At the HSE06 level, neutral V_S in Zr₄P₃S (R3̄m) (32-atom host supercell, chemical potentials taken from the elemental phases) (remark: doubtful: it includes the strain energy of another functional's geometry) shows a defect formation energy of 2.95 eV. At the r2SCAN+D3(BJ) level, neutral V_Au (site 1 of 2) in AuAsS₄ (P1̄) (36-atom host supercell, chemical potentials taken from the elemental phases) shows a defect formation energy of 1.25 eV. According to rVV10, a neutral Se vacancy (site 1 of 3) in Pt5S4Se3Te3 (P1) (30-atom cell, from the pure elements) has a defect formation energy of 1.43 eV. According to N12, a neutral Y vacancy in YCoGe (P4/nmm) (24-atom cell, from the pure elements) (remark: doubtful: it includes the strain energy of another functional's geometry) has a defect formation energy of 3.74 eV. At the PBEsol level, neutral Mn_Ca in Ca₂MnSbO₆ (C2/m) (40-atom host supercell, chemical potentials taken from the elemental phases) (remark: not the ground state) shows a defect formation energy of 4.54 eV. At the r2SCAN+D3(BJ) level, neutral Sc_Sn in MgSc₂Sn (P4/mmm) (32-atom host supercell, chemical potentials taken from the elemental phases) shows a defect formation energy of 2.75 eV. According to HSE06, neutral V_Si (site 1 of 5) in SiSn (Imm2) (Sn-rich case, periodic cell with 30 atoms) (remark: doubtful: it includes the strain energy of another functional's geometry) has a defect formation energy of 2.70 eV. According to PBEsol, a neutral O interstitial in Y2Ni2O7 (Fd-3m) (44-atom cell, from the pure elements) has a defect formation energy of 1.72 eV. According to TM, a neutral Sn interstitial in Pb5Sn3SSe7 (Pm) (32-atom cell, from the pure elements) (remark: doubtful: it includes the strain energy of another functional's geometry) has a defect formation energy of 1.73 eV. According to r²SCAN, neutral Bi_Sc in Sc₂WBiO₈ (Cmmm) (24-atom host supercell, chemical potentials taken from the elemental phases) has a defect formation energy of 7.17 eV. At the PBEsol level, neutral Clᵢ in AgTl₂CrCl₆ (C2/m) (30-atom host supercell, chemical potentials taken from the elemental phases) shows a defect formation energy of 0.38 eV. According to r²SCAN, neutral V_Ti in TiIrGe (P6̄2c) (36-atom host supercell, chemical potentials taken from the elemental phases) has a defect formation energy of 3.35 eV.